DFT results

| crystal | case | theory | remark | sublimation energy at 0 K without ZPE [kJ/mol] | enthalpy of sublimation at 298 K, estimated as the static sublimation energy minus 2RT [kJ/mol] | crystal dissociation energy into unrelaxed monomers [kJ/mol] | single-molecule energy change on optimisation in vacuo from the solid-state geometry [kJ/mol] |
|---|---|---|---|---|---|---|---|
| Y(C₅H₅)₃ (solid) | molecules joined by long bonds, space group P21/c, 8 formula units per primitive cell, hypothetical packing copied from the Ho analogue | rev-vdW-DF2 | this method missed its lab check on differences between like compounds; this functional's sublimation energies depend on the pseudopotentials | 131.1 | 126.1 | 156.1 | -25.0 |